Computed values

CH3C(O)CHC(CH2)O adspecies on the Al termination of NiAl(100) by rev-vdW-DF2 -> Bader net charge Q_ads -3.28 e, Δφ on adsorption at 1.0 nm² per adsorbate -0.36 eV, highest harmonic wavenumber of the adsorbate 3065 cm^-1
atomic H adsorbed on Si-terminated tetragonal MoSi2(112) precovered with 3.6 (Cp) per nm², surface cell area 1.65 nm² by rev-vdW-DF2 (remark: the search may have missed a lower arrangement of the layer) -> Bader net charge Q_ads -0.32 e, adsorbate-induced work function change -0.02 eV, highest harmonic wavenumber of the adsorbate 1764 cm^-1